Computed values

Pt₄S₄Se₃Te (Pm), Cl atom occupying a S lattice site (Cl_S) (site 3 of 4), 1 in 8 by rVV10 → ΔE_sub 0.22 eV
HfTa₂C₂ (Immm), (010) surface, 8.6 Å film by PBEsol → electron work function 3.85 eV
PdCoGe (P6̄2m), Fe atom occupying a Co lattice site (Fe_Co), 1 in 9 by HSE06 (remark: not the ground state; doubtful: the cell isn't fully relaxed) → ΔE_sub -0.30 eV
Ag₆Al (R3̄), (0001) surface, 4.7 Å film by r2SCAN → specific surface energy 0.89 J/m^2
K₂Na₂ThO₄ (C2/m) by PBEsol (remark: doubtful) → orientationally averaged effective hole mass (harmonic average) 3.358 m0
CaTi2O4-type magnesium aluminate, Ni atom occupying a Mg lattice site (Ni_Mg), 1 in 6 by LDA → total spin moment ms of the cell 2 μB, maximum atom-resolved spin moment 1.518 μB
chalcopyrite zinc tin arsenide, Mn atom occupying a Sn lattice site (Mn_Sn), 1 in 10 by HSE06 → total spin moment ms of the cell 3 μB, maximum atom-resolved spin moment 3.935 μB
SrMg₇Al₅ (Cm), neutral He interstitial defect (Heᵢ), 26-atom cell by HSE06 → N(E) within ~0.4 eV of EF 0.333 states/eV per atom
MnSnS₄, neutral Mn vacancy defect (Vac_Mn) in a sheet, 36-atom cell by r2SCAN → calculated largest energy gap near the Fermi level 0.228 eV, calculated highest occupied to lowest unoccupied eigenvalue gap 0.228 eV
Ag2ZnSiO4 (I-4) by MACE-MPA-0+D3(BJ) (machine-learned potential) (remark: doubtful: the cell is unstable against strain in DFT) → second-order elastic constant C11 119.0 GPa, second-order elastic constant C12 119.7 GPa, second-order elastic constant C13 92.36 GPa, second-order elastic constant C33 105.9 GPa, second-order elastic constant C44 -13.52 GPa
CePdAl3 (I4mm), (100) surface, 6.4 Å film by r2SCAN+D3(BJ) → specific surface energy 1.71 J/m^2
Ni5GaSe2, neutral Se-on-Ga antisite in a sheet, 32-atom cell, from the pure elements by SCAN+rVV10 (remark: doubtful: it includes the strain energy of another functional's geometry) → E_f 2.03 eV
La2NiPtO6 (P21/c), neutral O vacancy (site 3 of 3), 40-atom cell by HISS → calculated largest energy gap near the Fermi level 3.220 eV, calculated highest occupied to lowest unoccupied eigenvalue gap 3.220 eV, total spin moment ms of the cell 8 μB, maximum atom-resolved spin moment 1.752 μB
La₂PdZnO₆ (R3̄), Ga atom occupying a Zn lattice site (Ga_Zn), 1 in 4 by HSE06 → calculated largest energy gap near the Fermi level 2.225 eV, calculated highest occupied to lowest unoccupied eigenvalue gap 0.000 eV
ZrTi₃N₄ (Cmmm), O atom occupying a N lattice site (O_N) (next to 5 Ti and 1 Zr), 25% O by TPSS → N(E) within ~0.4 eV of EF 0.387 states/eV per atom
CaRu₂C₂ (I4/mmm), (100) surface, 5.7 Å film by HISS+SOC → N(E) within ~0.2 eV of EF 0.352 states/eV per atom
ScZrN₂ (R3̄m), C atom occupying a N lattice site (C_N), 1 in 14 by vdW-DF3-opt1 → N(E) within ~0.4 eV of EF 0.228 states/eV per atom
SrMgPt₂Zn (I4̄m2), (100) surface, 4.2 Å film by r2SCAN+SOC → calculated band-gap energy 0.00 eV
MgZnS2 (P3m1) by HSE12 → calculated band-gap energy 4.00 eV
Ba₂InO₄ (I4/mmm), (001) surface, 13.2 Å film by r2SCAN → average nearest-neighbor distance 2.288 Å, separation of the film's two opposite outermost atomic planes 10.92 Å, shortest interatomic distance 2.114 Å
Co₂Pt₃Ni₄ (C2/m) by HISS → net spin moment 1.01 Bohr magnetons per atom
Ti₄MnRh₃ (P4/mmm), Ir atom occupying a Rh lattice site (Ir_Rh) (next to 1 Mn, 5 Rh and 8 Ti), 1 in 12 by HSEsol (remark: doubtful: the cell isn't fully relaxed) → N(E) within ~0.4 eV of EF 0.368 states/eV per atom
Mg2Cu3Ga (P63/mmc), Hg substituting for Ga, 1 in 6 by HSE06 (remark: doubtful: it includes the strain energy of another functional's geometry) → ΔE_sub 0.76 eV
antimony trioxide (Pccn), (001) surface, 8.1 Å film by r2SCAN → specific surface energy 0.80 J/m^2
InGaAl₃P₅ (Imm2) by SCAN+rVV10 → calculated min. direct gap 1.832 eV
Ag₂AlTeSe₄ (P1), Si atom occupying an Al lattice site (Si_Al), 1 in 4 by r2SCAN → lattice constant a 6.258 Å, b 6.554 Å, cell length c 6.586 Å, average nearest-neighbor distance at the 4-coordinate dopant site 2.297 Å, ΔV_atom/V_atom 1.117 %
Ti₃Pd₂ (P4/mmm), (110) surface, 6.0 Å film by HSE06 → net spin moment 0.64 Bohr magnetons per atom
HfSn₃O₈ (Cm), neutral O vacancy defect (Vac_O) (site 6 of 8), 36-atom cell, from the pure elements by r2SCAN+rVV10 → E_f 4.51 eV
Rh2O3(II)-type gallium oxide by vdW-DF-cx (remark: doubtful: it includes the strain energy of another functional's geometry) → enthalpy of formation -1.96 eV atom⁻¹; vs lab value: Ga2O3 (C2/m): formation enthalpy = -1083.3 kJ/mol, or -2.2455 eV/atom (298 K)
lead sulfide (P2₁/m), (010) surface, 4.0 Å film by r2SCAN (remark: doubtful) → specific surface energy 0.25 J/m^2
dizirconium silicide (I4/mcm) by r2SCAN → N(E) within ~0.4 eV of EF 0.527 states/eV per atom
Au₂Ag₆Sb, slab model of the (010) surface, about 13 Å thick (on the ordered crystal's own axes), with Cd for the outermost Ag by PBEsol → N(E) within ~0.2 eV of EF 0.337 states/eV per atom